Calculated properties

| Crystal | Space group | Case | Functional | Remark | Net spin on the atom (in its Voronoi cell) [electrons] |
|---|---|---|---|---|---|
| 3C-silicon carbide | - | Zn-on-Si substitution (ZnSi), 3C polytype, charge -1, spin 1/2, about C3v symmetry, nucleus: Si with 4 C at 1.88 to 1.89 Å, 3.43 Å from the atom with the most spin, mean of 3 alike | r²SCAN on HSE06 geometries | - | -0.001 |
| HfO2 | Pca21 | N on O's site next to interstitial H, charge -1, spin 1/2, on the O site with 3 Hf at a mean 2.10 Å, about C1 symmetry, nucleus: Hf with 7 O at 2.06 to 2.26 Å, with the most spin | PBEsol on HSE06 geometries | this charge is never the stable one; the electron may be partly the host's own | 0.218 |